Calculated properties

At the r2SCAN+rVV10 level, a surface Ru atom (bonded to H, 6 Al and 4 Ru; level with the adsorbate-free surface's top heavy atom; one of 2 alike) beside reacted SiH3(NMe2) (split into C2H7NSi (on Al and Ru) and 2 × H (on Ru)) on bare RuAl(110) (coverage 1.00 per nm²) (remark: other products may be lower) shows a d_Ru-H of 1.86 Å, a shortest Ru–Al bond length of 2.56 Å, a longest Ru–Al bond length of 2.61 Å, a shortest Ru–Ru bond length of 2.93 Å and a longest Ru-Ru bond distance of 3.01 Å.
According to CCSD(T)//ωB97X-D3(BJ), the gas-phase electron-impact dissociative ionization e + SeI₂ → SeI⁺ + I + 2e (remark: not checked against measurements) has a thermochemical threshold Eth(0 K) of 10.23 eV.
According to HSE06 ΔSCF on r2SCAN+rVV10 geometries, a Mo atom (in ClMoO2; bonded to 2 O and Cl, and to O of the surface) of the adsorbed product of the step O-H* + MoO2Cl2 → O-MoO2Cl* + HCl on hydroxylated bixbyite Y2O3(111), with 3.1 bridging OH per nm² (coverage 0.52 per nm²) (remark: its lab check passed, but had no case like this; its calibration, in a metal, may not carry over; the product may have lower forms; less sure, as electrons probably drifted into a level that the hole pulls down; functionals disagree widely; less sure for a transition metal in a compound) has a Mo 3d5/2 BE (vs. E_vac of the adsorbate-free surface, one-point calibration to experiment) of 237.74 eV.
According to HSE06-D3(BJ)//r2SCAN+rVV10, the reaction [C2H5O]* + Hf(OtBu)4 → OtBu* + [C2H5O]Hf(OtBu)3 (Hf(OtBu)4 = tetrakis(tert-butoxo)hafnium) at a full inhibitor layer of ethanol (bound by EtOH + OH* → C2H5O* + H2O; 5.9 per nm²) on a-HfO₂ with a surface OH coverage of 6.7 per nm² (1.19 nm² supercell) (remark: not checked against measurements; crowded by its periodic images; from a constrained structure, not a true saddle; one patch of a glass that a learned potential made; the constraint may raise the top) has a reaction barrier from the adsorbed state of 3.16 eV.
At the RPBE//r2SCAN+rVV10 level, H2 adsorbed on a full inhibitor layer of hexanethiol (bound by HexSH → C6H13* + S* + ½ H2; 2.6 per nm²) on clean molybdenum (110) surface (1.54 nm² supercell) (remark: r2SCAN+rVV10 missed its lab check on layers' densities and losses) shows an adsorption energy for molecular (undissociated) adsorption, negative if favorable of -0.07 eV.
According to ωB97M-V//ωB97X-D3(BJ), the gas-phase dissociation AlCl(OH)2⁻ → Al(OH)2 + Cl⁻ (remark: not checked against measurements) has a 0 K dissociation energy of 1.92 eV.
At the r2SCAN with HSE06 band edges level, a substitutional ruthenium impurity at the yttrium site in YAl₃N₄ in Cm, no. 8 (alloy with ordered site occupancies) (remark: such peaks were too low in GaN) shows a PL peak position for radiative hole capture by the 0 charge state of 1.67 eV.
At the PBE0-D3(BJ)/SMD//B3LYP-D4 with no outer waters and a literature proton hydration energy level, [Ti(C₂H₄NO₂)(OH)₃(H₂O)] = [TiO(C₂H₄NO₂)(OH)₂(H₂O)]⁻ + H⁺ in aqueous solution (ligand, in any protonation state: glycinate) (remark: the same calculation in ωB97M-V/SMD missed its lab check; the method's mean absolute error on like measurements is 4.1 log units) shows a dissociation constant (pKa, 25 °C) of 10.1.
At the r2SCAN+rVV10 level, the band of the torsion of OH bonded to Si (2 modes per cell) at the reacting site after the step O-SiH2I* + H2O → O-SiH2(OH)* + HI (earlier: SiH2I2 binds at O-H and loses I as HI) on (101) surface of α-cristobalite SiO₂ with 4.9 Q³ silanols/nm² (cell area 1.6 nm²) (remark: such values missed their lab check in r2SCAN+rVV10; the product may have lower forms; less sure, as it couples to atoms that were held) shows a harmonic wave number of the lowest-energy mode in the band of 601 cm^-1, a maximum harmonic wavenumber among the band's modes of 632 cm^-1, a band position in the harmonic approximation with the electric vector perpendicular to the surface of 601 cm^-1 and a harmonic vibrational wavenumber for polarisation in the surface plane of 619 cm^-1.
According to a collision-limit estimate on PBE0-D3(BJ) with Lindemann falloff, the gas-phase reaction Al(N(CH3)2)2F → Al(N(CH3)2)(CH3N)F + CH3 (remark: not checked against measurements) has a log10 of an upper bound on the rate constant in s⁻¹ at 300 °C, in 100 Pa of N₂ of -12.5.
According to transition-state theory on rev-vdW-DF2//r2SCAN+rVV10, the reaction N-H* + MoO2Cl2 → N-MoO2Cl* + HCl at a full inhibitor layer of hexafluoroacetylacetone (enol) (bound by Hhfac + NH2* → C5HO2F6* + NH3; 1.7 per nm²), less one molecule per cell, on amorphous Si3N4 with 4.3 NH2 and 4.3 NH per nm² (1.16 nm² cell, gas at 10 Pa) (remark: not checked against measurements; from a constrained structure, not a true saddle; its edge-sharing tetrahedra may be unusually reactive; one patch of a glass that a learned potential made; the slab has a lower form; with estimated vibrations) has an activation energy of the reaction from the adsorbed state, from the local Arrhenius slope at 400 °C of 1.05 eV, a base-10 logarithm of the unimolecular rate constant from the adsorbed state in s⁻¹ at 400 °C of 5.4 and a log10 γ (γ = reaction probability per collision) at 400 °C of -5.6.
According to scalar-relativistic PBE0, a neutral Li atom interacting with a neutral Mo atom in vacuum (lowest-lying state found, measured from the free-atom dissociation limit) (remark: not checked against measurements) has an interatomic potential energy U(r) at r = 2.4 Å of -0.592 eV.
At the harmonic transition-state theory on optB88-vdW//rev-vdW-DF2 level, the surface reaction RuH₂(PF₃)₂_ads → RuH(PF₃)₂_ads + H_ads on single-crystal Ru(0001) (remark: the same calculation in rev-vdW-DF2 missed its lab check on barriers; a bond is so stretched that an adsorbate may be little more than its pieces; a ligand is bound by another atom than usual) shows a lg(k_rev/s⁻¹) at 300 °C, site-normalised, unit coverages of 10.9.
According to hybrid DFT (HSE06), a Si dangling bond back-bonded to three Si atoms near the interface of a Si(001)/SiO₂/HfO₂ stack (0.6 Å into the Si from interface 4, the lower (001) face of Si against SiO2, total charge 0, reaction: Si• + H2 → Si-H + H) (remark: one path at one site in one model; the released atom ends up bonded, not free; an end point may not be fully relaxed; more than one step, with one saddle converged; this method missed its lab check) has an energy barrier from the initial state to the transition state of 1.03 eV.
At the PBEsol (partly with r2SCAN force constants) + T-matrix and Boltzmann transport level, Se on O's site in β-Ga2O3 in C2/m (threefold (two octahedral Ga neighbors) O site, neutral, 1e20 defects/cm³) (remark: the same calculation in r2SCAN missed its lab check; the longest shear waves are probably too slow) shows an average rate of phonon scattering by defects at 1 THz of 0.24 ns⁻¹.
At the ωB97X-D3(BJ) level, gaseous SiBr(OMe)3⁻ (doublet, anion of: bromotrimethoxysilane) (remark: the ion is at best metastable) shows a zero-point vibrational energy (ZPVE) of 3.491 eV.